1. Ta2AlC MAX phase (P63/mmc, no. 194), Co at the Al position, 1 in 8: DFT (r2SCAN) substitution energy 1.35 eV
2. TiMn2S6 (P-3m1, no. 164), P at the S position (site 2 of 3), 1 in 24: DFT (LDA) (remark: doubtful: it includes the strain energy of another functional's geometry) substitution energy 1.32 eV
3. UNi4Al (F-43m, no. 216), Tl at the Al position, 1 in 4: MS1 substitution energy 1.56 eV
4. Ti3InS6 (P-3m1, no. 164), O at the S position (site 1 of 3), 1 in 24: rVV10 substitution energy -2.01 eV
5. MnFe2Al (Fm-3m, no. 225), Ti at the Mn position, 1 in 8: PET-OMat-S (machine-learned potential) (remark: not the ground state) substitution energy -1.27 eV
6. cubic BaFeO3 (Pm-3m), Sn substituting for Fe, 1 in 8: DFT (r2SCAN) (remark: doubtful) substitution energy -0.96 eV
7. Hf2GeSiO8 (Cmm2), V substituting for Si, 1 in 4: DFT (r2SCAN) substitution energy 0.18 eV
8. LaPdGaAl (R3m), Tl substituting for Ga, 1 in 8: DFT (PBEsol) substitution energy 0.91 eV